First-principles data

Within AM05, the (10-10) surface of HfAuAl in P-62m (17.5 Å film) (remark: doubtful: it includes the strain energy of another functional's geometry) is found to have a surface formation energy of 2.25 J m-2.

The neutral Sc vacancy (site 3 of 3) in triclinic ScSbSeTe2 in #1 (30-atom simulation cell) was studied in r2SCAN+D3(BJ) (remark: doubtful: the cell, or its vacuum, may be too small for this result), where its average nearest-neighbor outward relaxation at the defect site equals 0.225 angstrom and its displacement d_max of the most displaced host atom equals 0.642 angstrom.

Within GFN1-xTB (tight binding), the neutral C vacancy (next to 2 C) in orthorhombic GeSi8C3 in #25 (48-atom simulation cell) is found to have a DOS within ~0.4 eV of E_F of 0.303 states/eV per atom.

Within DFT-HSE06, Lu on the Mg site in γ-Mg2GeO4 (sublattice concentration 1/8) (remark: doubtful: it includes the strain energy of another functional's geometry) is found to have a substitution energy E_sub of 1.21 eV.

Within vdW-DF3-opt1, a (10-10) slab of hexagonal Ca-Pt-Al-Sn compound Ca3PtAl3Sn2 in #189 (12.5 Å thick film) is found to have a DOS within ~0.2 eV of E_F of 0.509 states/eV per atom.

A (110)-cut slab of La-Pt compound LaPt (approximately 13 Å thick) was studied in DFT-PBEsol, where its DOS within ~0.2 eV of E_F equals 0.546 states/eV per atom.

Within DFT-r2SCAN, Y2PdAu3Al4 in P-4m2 is found to have an a-axis lattice constant of 4.283 angstrom and a unit-cell parameter c of 10.45 angstrom.

Within WC, the (110) surface of TiNi2Sn in Fm-3m (4.3 Å film) is found to have an electron work function of 4.20 eV.

Within MS-B86bl, tetragonal silver indium antimonide (Ag15In4Sb) in #123 is found to have a DOS within ~0.4 eV of E_F of 0.294 states/eV per atom.

The neutral Ag vacancy in orthorhombic Ru-Ag-Zn compound RuAg2Zn5 in #69 (32-atom simulation cell) was studied in DFT-r2SCAN, where its DOS within ~0.4 eV of E_F equals 0.333 states/eV per atom.

Within DFT-PBEsol, rhombohedral strontium telluride (Sr4Te3) in #166 is found to have a B_0 of 27 GPa.

Within DFT-HSE06, tetragonal indium aluminum antimonide (InAlSb2) in #115 is found to have an a-axis lattice constant of 4.493 angstrom, a unit-cell parameter c of 12.71 angstrom, a ρ of 4.987 g cm⁻³, an avg. NN distance r_NN of 2.735 angstrom and a minimum atomic pair distance r_min of 2.691 angstrom.

Within DFT-PBEsol, the neutral Ti vacancy (site 2 of 4) in tetragonal Ti-Nb-Zn compound Ti9NbZn2 in #123 (24-atom simulation cell) (remark: doubtful: the average over energy may be far from the value at the Fermi level itself, and can even change the other way) is found to have a DOS within ~0.4 eV of E_F of 1.388 states/eV per atom.

A (110) slab of tetragonal V-Au compound VAu8 in #139 (18.5 Å thick film) was studied in DFT-r2SCAN (remark: not the ground state; doubtful), where its DOS within ~0.2 eV of E_F equals 0.549 states/eV per atom and its spin polarisation of the electronic states near the Fermi level equals 34.82 %.

Within DFT-HSE06, a (10-11)-cut slab of chromium palladium carbide (Cr2Pd2C) (approximately 7 Å thick, indexed in the ordered unit cell, with Ti on the outermost Cr sites) is found to have an electron work function of 3.84 eV.

A (001) slab of orthorhombic thulium silver selenide (TmAgSe2) in #19 (6.8 Å thick film) was studied in PBEsol+SOC, where its DOS within ~0.2 eV of E_F equals 2.339 states/eV per atom, its maximum spin magnetic moment on a single atom equals 1.328 μ_B and its magnitude of the largest atomic orbital magnetic moment equals 2.289 μ_B.

Al on the Hg site in tetragonal cesium mercury fluoride (Cs2HgF5) in #123 (sublattice concentration 1/4) was studied in optB88-vdW, where its DOS within ~0.4 eV of E_F equals 0.357 states/eV per atom.

A neutral Rb vacancy in RbNa2Au3Bi2 in R-3m (32-atom cell, from the pure elements) was studied in DFT-r2SCAN, where its formation energy E_f equals 1.88 eV.

Within r2SCAN+D3(BJ)-ATM, the (010) surface of Ti3VC2N2 in Cm (5.9 Å film) (remark: doubtful: it includes the strain energy of another functional's geometry) is found to have a surface formation energy of 3.46 J m-2.

Within DFT-r2SCAN, a neutral N interstitial in ZrNbCN in P3m1 (36-atom cell, from the pure elements) is found to have a formation energy E_f of 2.83 eV.

Within MACE-MPA-0 (machine-learned potential), CaFeC in P4/nmm is found to have a volume per atom of 16.6 Å³ per atom.

Within DFT-r2SCAN, tetragonal Sr-Sc-Zn compound SrSc4Zn5 in #123 is found to have a DOS within ~0.2 eV of E_F of 0.704 states/eV per atom.

Within r2SCAN+rVV10, Pd on the Cu site in cubic Au-Cu compound Au3Cu in #221 (sublattice concentration 1/8) is found to have a DOS within ~0.4 eV of E_F of 0.278 states/eV per atom.

Within revTPSS, a (11-20) slab of trigonal magnesium lead tin selenide (MgPbSnSe3) in #156 (4.1 Å thick film) is found to have a VBM depth below vacuum of 5.09 eV.

Within HSE03, Co2Ag3Al3 in Cm is found to have a DOS within ~0.2 eV of E_F of 0.240 states/eV per atom, a spin polarisation of the electronic states near the Fermi level of -7.96 % and a maximum spin magnetic moment on a single atom of 1.895 μ_B.

Within DFT-HSE06, a (11-20) slab of rhombohedral hafnium carbide (Hf3C2) in #166 (8.2 Å thick film) (remark: doubtful: it includes the strain energy of another functional's geometry) is found to have a surface formation energy of 2.98 J m-2.

rhombohedral titanium fluoride (TiF) in #166 was studied in rVV10, where its volume per atom equals 13.4 Å³ per atom.

Within r2SCAN+rVV10, Te on the I site (3-fold site) in monoclinic strontium indium iodide (SrIn2I4) in #12 (sublattice concentration 1/20) is found to have a net μ_spin per cell of 1 μ_B and a maximum spin magnetic moment on a single atom of 0.224 μ_B.

A neutral N interstitial in CaLaN4 in C2 (24-atom cell) was studied in DFT-HSE06, where its DOS within ~0.4 eV of E_F equals 0.320 states/eV per atom.

A (110)-cut slab of SrSiAs2 (~10 Å thick, indexed on the ordered crystal's axes) was studied in WC, where its electron affinity (EA) equals 2.94 eV.

Within DFT-PBEsol, a (100) slab of tetragonal strontium iron boride (SrFeB) in #129 (3.7 Å thick film) is found to have a DOS within ~0.2 eV of E_F of 0.775 states/eV per atom and a spin polarisation of the electronic states near the Fermi level of 0.56 %.

A (001) slab of monoclinic calcium scandium gold telluride (CaScAuTe3) in #11 (9.6 Å thick film) was studied in DFT-PBEsol, where its electron affinity (EA) equals 4.33 eV.